{"formula": "BaIrOPtS5", "sg": "P1", "xc": "SevenNet-0 (machine-learned potential)", "shear modulus (Hill average) [GPa]": 14.23, "Young's modulus (Hill average) [GPa]": 39.05, "highest zone-centre vibration of the computed cell [cm⁻¹]": 570.0, "Poisson's ratio (Hill average)": 0.372, "longitudinal speed of sound in a polycrystal [km/s]": 3.473, "transverse speed of sound in a polycrystal [km/s]": 1.568}
{"formula": "Ti5RhCo4", "sg": "P4/mmm", "case": "(110) surface, 8.3 Å film", "xc": "PBEsol", "work function [eV]": 4.18}